{"formula": "amorphous InGaZnO4 of low density (5.53 g/cm³)", "case": "Zn atom (bonded to 5 O at 1.96 to 2.15 Å), defect-free, quenched sample 7", "xc": "r2SCAN with semicore states", "remark": "such values missed their lab check; a learned potential made the glass", "zinc-67 quadrupolar coupling C_Q [MHz]": 15.9}